rhombohedral Nb-Co-Ag compound Nb2Co3Ag2 [R3m]
functional: GGA-PBEsol
cell volume per atom: 14.3 Å³ per atom

SeF6 [Im-3m], at 6 GPa
functional: rev-vdW-DF2
remark: doubtful
reciprocal of the direction-averaged inverse hole effective mass: 4.558 m₀

hexagonal Ni-Au-In compound Ni7AuIn4 [P-6m2]
functional: AM05
density of states within about 0.4 eV of the Fermi energy: 0.766 states/eV per atom

MgGa6Al [P4/mmm], at 10 GPa
functional: HSE
calculated E_gap: 0.00 eV

monoclinic HfSeTaTe3 [Pm], under biaxial strain of +1% in the (001) plane
functional: r2SCAN+rVV10
largest Se–ligand distance in the first coordination shell: 2.652 Å
out-of-plane strain normal to (001): -0.648 %

zinc oxide (ZnO), strained +0.75% in shear between [11-20] and [1-100]
functional: HSE
m_e*: 0.24 m₀
lab value: unstrained ZnO (wurtzite, P63mc): electron mass 0.28 m_e (isotropic)

tetragonal molybdenum iridium germanide (Mo2IrGe2) [P4/mbm]
functional: MS0
remark: doubtful: it includes the strain energy of another functional's geometry
ΔE_f: 0.02 eV/atom

monoclinic lithium magnesium tin sulfide (Li2MgSnS4) [Pc]
functional: MACE-MPA-0 (machine-learned potential)
ΔE_f: -1.06 eV/atom

monoclinic Cd2Cl12Co2KRb [C2]
functional: r²SCAN
remark: doubtful
reciprocal of the direction-averaged inverse hole effective mass: 5.132 m₀

monoclinic Se2TeTi [Pm], +2.4% strain applied along the [100] axis
functional: r2SCAN+D3(BJ)
lattice parameter a: 5.626 Å
lattice parameter b: 3.560 Å
c-axis length: 9.510 Å
density: 5.888 g/cm³
average nearest-neighbor distance: 2.572 Å
smallest first-neighbour distance of titanium: 2.589 Å

tin zinc selenide (SnZnSe2), freestanding sheet
functional: r²SCAN
remark: doubtful
ionization energy: 5.52 eV

tetragonal zinc indium tin arsenide (ZnIn2SnAs4) [I-42m]
functional: HSE
calculated smallest direct gap: 0.545 eV

trigonal Mg-Co-Ag compound Mg6Co2Ag [P-3m1]
functional: r²SCAN
polycrystalline transverse sound velocity: 2.913 km/s
Debye temperature from elastic wave velocities: 368.2 K

rhombohedral rubidium indium sulfide (RbInS2) [R-3m]
functional: WC
bulk modulus K: 47 GPa

cubic V-Cu compound V7Cu [Im-3m]
functional: BEEF-vdW
density of states within about 0.2 eV of the Fermi energy: 1.399 states/eV per atom
Voigt–Reuss–Hill shear modulus: 50.50 GPa
E_Hill: 138.5 GPa
c11: 257.2 GPa
c12: 139.9 GPa
c44: 45.69 GPa

tetragonal potassium gadolinium telluride (KGdTe4) [P4/nbm]
functional: PET-OMat-S (machine-learned potential)
ΔE_f: -0.96 eV/atom

tetragonal Lu-Rh-In compound LuRhIn5 [P4/mmm], keeping the ScRhIn5 lattice
functional: MS1
reflectance (589 nm): 57.95 %
optical constant n at 589 nm: 3.337
imaginary part of the refractive index at 589 nm: 3.596
optical constant n at 193 nm: 1.258
imaginary part of the refractive index at 193 nm: 2.162

hexagonal AsC2SeZr4 [P-6m2]
functional: r²SCAN
cell volume per atom: 16.5 Å³ per atom

monoclinic C2H3AgClN [P21/m], at 3 gigapascals
functional: HSE06+D3
cell volume per atom: 12.1 Å³ per atom

rhombohedral Fe-Co-Ni compound FeCo4Ni2 [R3m]
functional: GGA-PBEsol
lattice parameter a: 2.450 Å
c-axis length: 42.30 Å
density: 9.264 g/cm³
average nearest-neighbor distance: 2.444 Å
smallest first-neighbour distance of nickel: 2.450 Å
largest Ni–ligand distance in the first coordination shell: 2.466 Å

monoclinic yttrium lutetium tantalum oxide (Y3Lu3Ta2O14) [C2], strained +3.6% in shear between [010] and [001]
functional: GGA-PBEsol
m_e*: 1.11 m₀

monoclinic C4H6S4 [P21/c]
functional: rVV10
Voigt–Reuss–Hill shear modulus: 5.89 GPa
E_Hill: 15.51 GPa
Voigt-Reuss-Hill Poisson ratio ν_VRH: 0.317

monoclinic tantalum nickel arsenide (Ta2NiAs) [P21/m], under biaxial strain of +2% in the (100) plane, other dimensions fixed
functional: r²SCAN
density of states within about 0.2 eV of the Fermi energy: 0.509 states/eV per atom
elastic strain energy: 17.60 meV atom⁻¹
average in-plane stress (tensile positive): 8.924 GPa

monoclinic CdO7Si2Zr [C2]
functional: GGA-PBEsol
cell volume per atom: 12.4 Å³ per atom